When interstitial Au in β-Si3N4 (space group P63/m) (charge -2, spin 1/2, about Cs symmetry, nucleus: N with 3 Si at 1.69 to 1.82 Å, 1.82 Å from the atom with the most spin, mean of 2 alike) is calculated with HSE (remark: this charge is never the stable one), the ¹⁴N isotropic hyperfine coupling constant is 25.9 MHz, the b(¹⁴N) in A∥ = a + 2b is 1.78 MHz, the ¹⁴N nuclear quadrupole coupling constant is -2.14 MHz, the asymmetry of the EFG tensor is 0.08, the site spin magnetisation (Voronoi-cell integration) is 0.048 electrons and the integrated s spin density inside the atomic PAW sphere is 0.008 electrons.